Simulation summary

junction between In0.25Al0.5625Ga0.1875As and GaSb0.4375As0.5625 (substrate: GaAs(001)) by HSE06 + spin-orbit coupling → conduction band offset E_c(GaSb0.4375As0.5625) − E_c(In0.25Al0.5625Ga0.1875As) -0.103 eV, valence band offset E_v(In0.25Al0.5625Ga0.1875As) − E_v(GaSb0.4375As0.5625) -0.810 eV, calculated band gap of In0.25Al0.5625Ga0.1875As 1.78 eV, calculated band gap of GaSb0.4375As0.5625 0.866 eV
GaSb/InAs0.5625P0.1875Sb0.25 on InAs(001) by HSE06 + spin-orbit coupling → conduction band offset E_c(InAs0.5625P0.1875Sb0.25) − E_c(GaSb) -0.768 eV, valence band offset E_v(GaSb) − E_v(InAs0.5625P0.1875Sb0.25) 0.354 eV, calculated band gap of GaSb 0.610 eV, calculated band gap of InAs0.5625P0.1875Sb0.25 0.196 eV